- Pd6InBi11 (C2), (310) surface: RPBE RPBE adsorption energy of COOH 0.10 eV, RPBE adsorption energy of HCOO -0.77 eV, E_ads(COOH) − E_ads(HCOO) (RPBE) 0.87 eV
- orthorhombic Ni34Zn12N11 (Amm2, no. 38), (001) surface plane: RPBE RPBE adsorption energy of COOH -0.42 eV, RPBE adsorption energy of HCOO -0.13 eV, E_ads(COOH) − E_ads(HCOO) (RPBE) -0.29 eV
- beta-FeB (Pnma), (210) surface, slab: large: RPBE RPBE adsorption energy of COOH -0.63 eV, RPBE adsorption energy of HCOO -1.10 eV, E_ads(COOH) − E_ads(HCOO) (RPBE) 0.47 eV
- cubic FeCoAlSi (F-43m, no. 216), (110) surface plane, slab: large: RPBE RPBE adsorption energy of COOH -1.09 eV, RPBE adsorption energy of HCOO -1.36 eV, E_ads(COOH) − E_ads(HCOO) (RPBE) 0.27 eV